Computed values

We ran HSE06 hybrid DFT on a defect pair of a chlorine-for-oxygen substitution and a nitrogen-for-oxygen substitution in beta-gallia (C2/m, #12) (charge +1, spin 1/2, on the O site with 3 Ga at a mean 1.91 Å and the O site with 3 Ga at a mean 1.87 Å, about C1 symmetry, nucleus: Ga with 1 N at 1.93 Å, 4 O at 1.93 to 2.12 Å and 1 Cl at 2.41 Å, 1.93 Å from the atom with the most spin) (remark: the isotropic part lacks core polarization) and found that its gallium-69 hyperfine parameter along the principal axis of weakest coupling is -123 MHz, its gallium-69 hyperfine parameter along the principal axis of second-strongest coupling is -128 MHz and its largest-magnitude principal value of the ⁶⁹Ga hyperfine tensor is -130 MHz.

We ran HSE06 hybrid DFT on a defect pair of an iron-for-gallium substitution and a lithium-for-gallium substitution in hexagonal gallium mononitride (charge 0, spin 5/2, about C1 symmetry, nucleus: Ga with 4 N at 1.93 to 1.95 Å, 4.51 Å from the atom with the most spin) (remark: the ground state is unsure; may be spin-contaminated; the isotropic part lacks core polarization) and found that its gallium-69 hyperfine parameter along the principal axis of weakest coupling is -20.4 MHz, its gallium-69 hyperfine parameter along the principal axis of second-strongest coupling is -21.1 MHz and its largest-magnitude principal value of the ⁶⁹Ga hyperfine tensor is -21.3 MHz.

We ran HSE06 hybrid DFT on a defect pair of antisite gallium on the arsenic sublattice and antisite gallium on the arsenic sublattice in zincblende gallium monoarsenide (charge +1, spin 1/2, about Cs symmetry, nucleus: Ga with 3 As at 2.44 to 2.46 Å and 1 Ga at 2.56 Å, 2.56 Å from the atom with the most spin, mean of 2 alike) (remark: the ground state is unsure; the isotropic part lacks core polarization) and found that its gallium-69 hyperfine parameter along the principal axis of weakest coupling is 121 MHz, its gallium-69 hyperfine parameter along the principal axis of second-strongest coupling is 124 MHz and its largest-magnitude principal value of the ⁶⁹Ga hyperfine tensor is 256 MHz.

We ran HSE06 hybrid DFT on a defect pair of the gallium vacancy and interstitial hydrogen in zincblende gallium monophosphide (charge -1, spin 1/2, about Cs symmetry, nucleus: Ga with 4 P at 2.35 to 2.38 Å, 2.35 Å from the atom with the most spin) (remark: the isotropic part lacks core polarization) and found that its gallium-69 hyperfine parameter along the principal axis of weakest coupling is -51.5 MHz, its gallium-69 hyperfine parameter along the principal axis of second-strongest coupling is -53.6 MHz and its largest-magnitude principal value of the ⁶⁹Ga hyperfine tensor is -56.9 MHz.

When W on Ga's site in InGaZnO4 (P2/m) (Ga and Zn ordered in rows, charge +2, spin 1/2, about Cs symmetry, nucleus: Ga with 5 O at 1.85 to 2.14 Å, 3.4 Å from the atom with the most spin, mean of 2 alike) is calculated with HSE06 hybrid DFT (remark: sensitive to the k-mesh; the isotropic part lacks core polarization), the gallium-69 hyperfine parameter along the principal axis of weakest coupling is 16.3 MHz, the gallium-69 hyperfine parameter along the principal axis of second-strongest coupling is 16.6 MHz and the largest-magnitude principal value of the ⁶⁹Ga hyperfine tensor is 18.8 MHz.